First-principles data

Calculations on substitutional Cu on the W site at the 1/2⟨111⟩ edge dislocation in tungsten (space group #229) (Burgers vector 1/2⟨111⟩, line along ⟨112⟩, glide plane (110), one defect per 7.7 Å of line) with RPBE on PBEsol geometries (remark: the same calculation in r2SCAN missed its lab check) yield a dislocation binding energy E<sub>b</sub> (E<sub>b</sub> > 0 means attraction) of 1.35 eV.
Calculations on Cu-site Mn impurity at the 60° dislocation (b = 1/2⟨110⟩) in copper (space group #225) (Burgers vector 1/2⟨110⟩, line along ⟨110⟩, glide plane (111), one defect per 7.6 Å of line) with r2SCAN on PBEsol geometries (remark: this method missed its lab check) yield a dislocation binding energy E<sub>b</sub> (E<sub>b</sub> > 0 means attraction) of 0.18 eV.